{"compound": "TaRaO3", "space_group": "Pm-3m, No. 221", "method": "r²SCAN", "V/N [Å3/atom]": 14.1}
{"compound": "NaLaTa2O7", "space_group": "Imma", "method": "PBEsol", "V/N [Å3/atom]": 13.2}